DFT results

1. TiN(001)/m-ZrO2(010)/TiN(001) stack, Zr atom (bonded to 5 O at 1.95 to 2.23 Å and 1 N at 2.20 Å; 2.3 Å into the monoclinic ZrO2(010) from the electrode's outer plane) in a stack: r2SCAN ΔSCF (remark: atoms' shifts narrowly missed their lab check; one small model of the interface; the stack has a lower, rebuilt form; the stack's own moments are left out; a final state screened by an electron from the metal, up to 1 eV under the poorly screened one; the oxide's binding energies are probably too high) Zr 3d XPS binding energy difference (solid vs. Fermi level minus gas-phase ZrF4 vs. vacuum level) -9.72 eV